Computed values

r2SCAN+rVV10 gives a single Mg adatom at a B step (with a triangular microfacet) of Ir(111) a distance to the nearest Ir atom (at the step's foot) of 2.68 Å, a Bader charge (at the step's foot) of 1.50 e and a magnitude of its Hirshfeld spin moment (at the step's foot) of 0.00 μB.